r2SCAN+rVV10 on rescaled rev-vdW-DF2 geometries run on substitutional Ti at a top-layer Si site of Ni/Si-terminated NiSi(010), c > a > b cell setting (remark: the same calculation in rev-vdW-DF2 missed its lab check on pure metals) finished: Ti_Si defect formation energy with chemical potentials from solid Ti and solid Si = 0.10 eV, energy of the impurity at this site relative to the same kind of site 5.0 Å deep (negative means more stable here) = -0.63 eV
DFT (r2SCAN) run on an O vacancy in amorphous In-Zn oxide (In:Zn = 1:5), mean over O sites bonded to 3 In + 1 Zn (remark: a learned potential made the glass; not checked against measurements) finished: energy relative to the average O site, charge +2 = 0.04 eV
r2SCAN+rVV10 on rescaled rev-vdW-DF2 geometries run on substitutional Zn at the Sc site 2.6 Å below the Al/Sc-terminated Al₃Sc(111) surface (remark: the same calculation in rev-vdW-DF2 missed its lab check on pure metals) finished: Zn_Sc defect formation energy with chemical potentials from solid Zn and solid Sc = 2.46 eV, energy of the impurity at this site relative to the same kind of site 4.9 Å deep (negative means more stable here) = -0.53 eV
PBEsol ΔSCF on HSE06 geometries run on Al₂O₃/GaN(0001) interface, O atom (bonded to 3 Al at 1.72 to 1.85 Å; 4.4 Å from the defect's centre; 5.1 Å into the amorphous Al2O3 from the interface at the Ga face (0001) of GaN) at an O vacancy (charge +2; 3.6 Å into the amorphous Al2O3 from the interface at the Ga face (0001) of GaN) in a stack (remark: atoms' shifts narrowly missed their lab check; one small model of the interface; the glass has partly ordered; includes a wider rearrangement of the stack) finished: ΔEB(O 1s) referenced to the average line position inside the a-Al₂O₃ layer without the defect = 0.10 eV, initial-state term of the O 1s XPS chemical shift, measured from the mean peak position within the amorphous Al₂O₃ layer of the model without the defect = 0.02 eV, core-hole relaxation contribution to the O 1s chemical shift vs. the defect-free a-Al₂O₃ interior average = 0.08 eV
rev-vdW-DF2//r2SCAN+rVV10 run on AlH3(NEtMe2) adsorbed on α-cristobalite SiO2(101) with 4.9 single silanols per nm², intact molecule, surface coverage 0.61 nm^-2 (remark: the same calculation in r2SCAN+rVV10 missed its lab check) finished: binding energy to the surface (negative if bound) = -0.75 eV
RPBE//r2SCAN+rVV10 run on Si(100)-(2×1) passivated with one Cl per dimer atom (two per dimer), etch step (*Si)2GeCl2 + HCl(g) → (*Si)GeCl3 + *SiH (HCl breaking the Ge-Si back bond; once the site has reacted with 1 Cl2; Ge in place of the reacting Si atom), surface unit cell of 1.18 nm² (remark: r2SCAN+rVV10 missed its lab check on barriers; a lower path may exist; includes the strain of a crowded layer) finished: activation energy from the adsorbed state = 2.15 eV, TS energy relative to separated reactants = 2.02 eV, transition-state energy relative to the final state, ETS − EFS = 1.97 eV
r2SCAN on r2SCAN+rVV10 geometries run on distorted cubic TaN(100) without adsorbates, intact adsorbed MoO2Cl2, adsorbed at an areal density of 0.65/nm² (remark: the thin slab distorts; the surface is metastable, as it has a lower form) finished: adsorbate-modified work function = 4.02 eV
one-shot HSE06 on r2SCAN+rVV10 orbitals and geometries run on free-standing (100) slab of nonpolar orthorhombic (Pbcn) ZrO₂ with 8 cation layers, orientation given in the axes of a 5.0 × 5.6 × 5.2 Å cell, both faces clean (remark: not checked against measurements) finished: parent-crystal ΔE vs. bulk monoclinic (P21/c) = 108.6 meV per cation
DFT (r2SCAN) run on amorphous In2O3, O atom (bonded to 3 In; 3.74 Å from the defect) at an O vacancy holding one H (charge +1; as H on metal; the missing O was bonded to 3 In; nearest metals In at 1.9 Å, In at 2.3 Å, In at 2.4 Å, In at 3.4 Å and In at 4.0 Å) (remark: not checked against measurements; a learned potential made the glass; without the cell's charged background, about 0.2 eV higher per unit of positive charge; with the core hole its sign may differ) finished: initial-state ΔBE(O 1s) vs. the O mean in the defect-free film = -0.41 eV, initial-state O 1s core-level shift (CLS) from the same atom's binding energy in the pristine structure = -0.01 eV
scalar-relativistic r2SCAN run on an isolated pair of neutral V and As atoms, lowest electronic state found finished: energy of the highest occupied orbital at an internuclear distance of 2 Å = -5.00 eV
r2SCAN+rVV10 run on bare W(110) slab, N atom (bonded to 2 C and Si, and to W of the surface) of intact adsorbed SiMe3(NMe2), adsorbed at an areal density of 0.88/nm² finished: N-C bond distance = 1.48 Å, N-Si bond distance = 1.83 Å, N–W(surf) bond length = 2.41 Å, vertical position with respect to the top non-H surface atom prior to adsorption = 2.5 Å
r2SCAN+rVV10 run on a free-standing (110) film of 6 cation layers cut from tetragonal (P42/nmc) HfO2, indexed on a 3.6 × 3.6 × 5.2 Å cell, with 1 HCl taken up on each face per 26 Å² cell (remark: not checked against measurements; the film left that phase as it relaxed, and what it became depends on the search) finished: mean effective coordination number CN_eff for cation plane 1 from the top surface and its counterpart from the bottom surface = 5.4, mean effective coordination number CN_eff for cation plane 2 from the top surface and its counterpart from the bottom surface = 6.6, mean effective coordination number CN_eff for cation plane 3 from the top surface and its counterpart from the bottom surface = 6.7
r2SCAN-D4//ωB97X-D3(BJ) run on gas-phase ion-pair formation e⁻ + SeH(tBu) → SeH⁻ + tBu⁺ + e⁻ (remark: not checked against measurements) finished: thermodynamic threshold energy at 0 K = 6.95 eV
DFT (PBEsol) run on polar orthorhombic (Pca21) Hf0.5Zr0.5O2 with Ge on 6.25% of the cation sites, clamped to the polar phase's (001) plane at +2% biaxial strain, in its own lowest orientation, one quasi-random Hf15Zr15Ge2O64 cell (remark: not checked against measurements) finished: calculated electronic band gap (counting any defect levels) = 3.82 eV
r2SCAN ΔSCF on r2SCAN+rVV10 geometries run on hydroxylated (0001) surface of wurtzite ZnO with 5.6 bridging OH groups per nm², surface Zn atom (bonded to 3 O, and to Cl of the adsorbate; 1.4 Å below the adsorbate-free surface's top heavy atom) beside the adsorbed product of the step O-H* + AlCl3 → O-AlCl2* + HCl, adsorbed at an areal density of 0.92/nm² (remark: its lab check passed, but had no case like this; the slab has an unscreened polarization field; the product may have lower forms) finished: final-state term of ΔEB(Zn 2p3/2) relative to the substrate peak = 0.04 eV
DFT (PBEsol) run on polar orthorhombic (Pca21) HfO2 with Sc on 3.12% of the cation sites and Ta on 3.12% of the cation sites, stress-free, one quasi-random Hf30ScTaO64 cell, uniform polarization reversal with oxygen crossing the cation planes, through Pbcm (remark: the same calculation in r2SCAN+rVV10 missed its lab check; real films switch at far lower fields) finished: intrinsic coercive field from the maximum slope of the switching path, forward = 18.0 MV/cm, Ec,int from the path's maximum slope, backward direction = 18.0 MV/cm
ωB97M-V//PBE0-D3(BJ) run on gas-phase reaction MoEt4 → MoHEt3 + C2H4 (remark: not checked against measurements) finished: heat of reaction at 298 K (ΔH, negative if exothermic) = 121.0 kJ mol⁻¹, ΔG_rxn at 298 K and 1 bar = 72 kJ mol⁻¹, ΔG_rxn at 500 K and 1 bar = 36 kJ mol⁻¹, ΔG_rxn at 700 K and 1 bar = 1 kJ mol⁻¹
r2SCAN-D4//ωB97X-D3(BJ) run on gaseous RuMeCl2⁺, triplet, cation of: dichloro(methyl)ruthenium (remark: the singlet is spin-contaminated, so the true gap is probably about twice this; a ground state's spin is unsure) finished: relative electronic energy of the singlet (triplet = 0) = 0.32 eV
HSE06 ΔSCF run on amorphous Al₂O₃ film on amorphous InGaZnO₄, O atom (bonded to 1 Ga at 1.85 Å and 2 Zn at 1.90 to 1.95 Å; 4.6 Å from the defect's centre; 1.7 Å into the amorphous InGaZnO4 from the interface) at an O vacancy with added N (charge -1; 2.5 Å into the amorphous InGaZnO4 from the interface) in a stack (remark: atoms' shifts narrowly missed their lab check; one small model of the interface; includes a wider rearrangement of the stack) finished: O 1s core-level shift relative to the same atom in the defect-free structure = -0.34 eV
scalar-relativistic PBE0 run on an isolated pair of neutral Ne and Cu atoms, lowest electronic state found, head-on collision, by centre-of-mass energy (remark: not checked against measurements) finished: distance of closest approach r0 at E = 1000 eV = 0.4124 Å, distance of closest approach r0 at E = 3000 eV = 0.2699 Å
RPBE on r2SCAN geometries run on Nb4N3 in I4/mmm, dissolved Ru, rich limits set by the pure elements or spontaneous vacancies, ignoring other compounds (remark: not checked against measurements) finished: Q_int (equilibrium, Nb-rich, from the most stable site) = 5.96 eV, Q_int (equilibrium, N-rich, from the most stable site) = 7.33 eV
rev-vdW-DF2//r2SCAN+rVV10 run on Cu(111) (clean surface), reaction RuO4 → RuO3* + O* at a full inhibitor layer of (dimethylamino)dimethyl(octyl)silane (bound by SiMe2(nOct)(NMe2) → SiC12H28N* + ½ H2; 1.3 per nm²), less one molecule per cell,, 1.48 nm² surface unit cell (remark: not checked against measurements) finished: reaction energy from the separated reactants to the adsorbed products = -2.45 eV
DFT (PBEsol) run on wurtzite AlN with 12.5% Mg and 12.5% Si on the cation sublattice, unstressed, one Al₃₆Mg₆Si₆N₄₈ SQS, uniform polarity inversion across the flat-layer hexagonal state (remark: not checked against measurements) finished: activation barrier for ferroelectric switching = 191.4 meV per formula unit, reaction energy of polarization switching, E_final − E_initial, without dopant rearrangement = -1.1 meV per formula unit, Ps along c (ΔP/2) = 133.5 μC/cm2
r2SCAN-D4//ωB97X-D3(BJ) run on gas-phase dissociative electron attachment e⁻ + CoCp(CNMe) → CoCp⁻ + CNMe, CNMe: methyl isocyanide (remark: not checked against measurements; a structure keeps a stray imaginary mode) finished: thermodynamic threshold energy at 0 K = 1.53 eV